With r2SCAN, we obtain for Sc2MgN (P63/mmc) (no spin) a ρ_calc of 2.98 g cm⁻³, an atomization energy per atom of 4.70 eV per atom and a density of states at the Fermi energy of 1.064 per eV per atom.
With r2SCAN, we obtain for La2FeGaO6 (P21/c) a ρ_calc of 6.91 g cm⁻³, an energy above the convex hull of competing phases of 5 meV atom⁻¹ and an atomization energy per atom of 6.11 eV per atom.
Calculations on MnSb2Se4 (R-3m, #166) with r2SCAN+rVV10 yield a ρ_calc of 5.73 g cm⁻³, an energy above the convex hull of competing phases of 26 meV atom⁻¹ and an atomization energy per atom of 3.28 eV per atom.
When PdS (P42/m) is measured, the density is 6.6 g/cm³ (298 K) and the cohesive energy is 724 kJ/mol (heats of formation). Calculations on vysotskite (palladium monosulfide) with r2SCAN yield a ρ_calc of 6.61 g cm⁻³, an energy above the convex hull of competing phases of -130 meV atom⁻¹ and an atomization energy per atom of 3.98 eV per atom.
Calculations on Ag16Cd7CrSi8O32 (C2, #5) with r2SCAN yield a ρ_calc of 6.45 g cm⁻³, an energy above the convex hull of competing phases of 108 meV atom⁻¹ and an atomization energy per atom of 4.39 eV per atom.
Calculations on Mg24NiB8N24 (P3m1, #156) (spin-restricted) with r2SCAN yield a ρ_calc of 2.51 g cm⁻³, an atomization energy per atom of 4.65 eV per atom and a density of states at the Fermi energy of 0.08 per eV per atom.
Calculations on Cu2HgIn2S5 (C222_1, #20) with r2SCAN yield a ρ_calc of 5.39 g cm⁻³, an energy above the convex hull of competing phases of 7 meV atom⁻¹ and an atomization energy per atom of 3.34 eV per atom.
With r2SCAN, we obtain for BaGe(AsO4)2 (C2/m) a ρ_calc of 4.82 g cm⁻³, an energy above the convex hull of competing phases of -2 meV atom⁻¹ and an atomization energy per atom of 4.76 eV per atom.
Experiment gives TiSe2 (P-3m1) a density of 5.26 g/cm³ (hexagonal) and a cohesive energy of 4.49 eV per atom (heats of formation). With r2SCAN+rVV10, we obtain for 1T-titanium(IV) selenide a ρ_calc of 5.16 g cm⁻³, an energy above the convex hull of competing phases of -41 meV atom⁻¹, an atomization energy per atom of 4.73 eV per atom and a density of states at the Fermi energy of 0.17 per eV per atom.
Calculations on HgCd3Te4 (I-42m, #121) with r2SCAN yield a ρ_calc of 6.16 g cm⁻³, an energy above the convex hull of competing phases of 3 meV atom⁻¹ and an atomization energy per atom of 2.07 eV per atom.
Calculations on BaGeTeO6 (P312, #149) with r2SCAN yield a ρ_calc of 5.45 g cm⁻³ and an atomization energy per atom of 4.76 eV per atom.
Calculations on BiRuO4 (P2_1/c, #14) with r2SCAN yield a ρ_calc of 8.21 g cm⁻³, an energy above the convex hull of competing phases of -19 meV atom⁻¹ and an atomization energy per atom of 4.52 eV per atom.
Calculations on ThCo2Ge2 (I4/mmm, #139) with r2SCAN yield a ρ_calc of 9.84 g cm⁻³, an energy above the convex hull of competing phases of -56 meV atom⁻¹, an atomization energy per atom of 5.18 eV per atom and a density of states at the Fermi energy of 0.51 per eV per atom.
With r2SCAN, we obtain for Ru27Si26 (Pm-3m, #221) (spin-restricted) a ρ_calc of 8.68 g cm⁻³, an atomization energy per atom of 6.15 eV per atom and a density of states at the Fermi energy of 0.175 per eV per atom.
Calculations on Tm4AsS3 (Cmmm, #65) with r2SCAN+rVV10 yield a ρ_calc of 8.57 g cm⁻³, an energy above the convex hull of competing phases of 1 meV atom⁻¹ and a density of states at the Fermi energy of 0.37 per eV per atom.
With r2SCAN+rVV10, we obtain for Ti3TaAl2C2 (P3m1, #156) a ρ_calc of 6.03 g cm⁻³, an energy above the convex hull of competing phases of 1 meV atom⁻¹, an atomization energy per atom of 6.52 eV per atom and a density of states at the Fermi energy of 0.34 per eV per atom.
Calculations on Ba24W6AsBrO48 (Fm-3m) (no spin) with HSE06 yield a ρ_calc of 6.52 g cm⁻³.
In the lab, Ga2Sn2S5 (Pna21) shows a density of 4.241 g/cm³ (orthorhombic, X-ray density). With r2SCAN, we obtain for Ga2Sn2S5 (Pna2_1, #33) a ρ_calc of 4.09 g cm⁻³, an energy above the convex hull of competing phases of -6 meV atom⁻¹ and an atomization energy per atom of 3.68 eV per atom.
Calculations on La3ScAl8 (R3m) with r2SCAN yield a ρ_calc of 4.39 g cm⁻³, an energy above the convex hull of competing phases of 37 meV atom⁻¹, an atomization energy per atom of 4.21 eV per atom and a density of states at the Fermi energy of 0.70 per eV per atom.
With r2SCAN, we obtain for Nb4AlC2 (Cmcm, #63) a ρ_calc of 7.14 g cm⁻³, an energy above the convex hull of competing phases of 46 meV atom⁻¹, an atomization energy per atom of 6.91 eV per atom and a density of states at the Fermi energy of 0.41 per eV per atom.
With PBEsol, we obtain for Ho5Tl4 (P6_3/mcm, #193) a ρ_calc of 11.53 g cm⁻³, an energy above the convex hull of competing phases of -4 meV atom⁻¹ and a density of states at the Fermi energy of 0.73 per eV per atom.
Calculations on BiScS3 (P21/m) with r2SCAN+rVV10 yield a ρ_calc of 4.77 g cm⁻³ and an atomization energy per atom of 4.48 eV per atom.
Calculations on Ag3Sn2Te4 (C2/c, #15) with r2SCAN+rVV10 yield a ρ_calc of 7.12 g cm⁻³, an energy above the convex hull of competing phases of 62 meV atom⁻¹, an atomization energy per atom of 3.06 eV per atom and a density of states at the Fermi energy of 0.30 per eV per atom.
With r2SCAN, we obtain for Ag2GeTe3 (Cc, #9) (spin-restricted) a ρ_calc of 5.94 g cm⁻³ and an atomization energy per atom of 2.83 eV per atom.